Computed values

[r2SCAN on HSE06 geometries] zircon-type ZrSiO₄, missing Zr atom (VZr), charge -1, spin 1/2, about C1 symmetry, nucleus: Zr with 8 O at 1.98 to 2.38 Å, 2.38 Å from the atom with the most spin (remark: this charge is never the stable one; the state is in doubt; the isotropic part is numerically unsure by about 3 MHz; the isotropic part lacks core polarization; in a test radical the isotropic part was over 25% off the all-electron value): isotropic ⁹¹Zr hyperfine coupling a = 7.07 MHz
[HSE06 hybrid DFT] monoclinic ZrO₂ in P2₁/c, no. 14, Ta–Mg defect pair (TaZr–MgZr), charge -2, spin 1/2, about C1 symmetry, nucleus: Zr with 7 O at 2.06 to 2.28 Å, 3.45 Å from the atom with the most spin (remark: hardly checked against measurements for such a metal; the isotropic part is numerically unsure by about 3 MHz; the isotropic part lacks core polarization): isotropic ⁹¹Zr hyperfine coupling a = -11.5 MHz
[PBEsol on HSE06 geometries] HfZrO₄ in Pc, no. 7, vacancy–W defect pair (VZr–WHf), polar orthorhombic phase, Hf and Zr in alternate (001) planes, charge -3, spin 1/2, about C1 symmetry, nucleus: Zr with 7 O at 2.03 to 2.26 Å, 3.75 Å from the atom with the most spin (remark: hardly checked against measurements for such a metal; the isotropic part is numerically unsure by about 3 MHz; the isotropic part lacks core polarization): isotropic ⁹¹Zr hyperfine coupling a = -7.47 MHz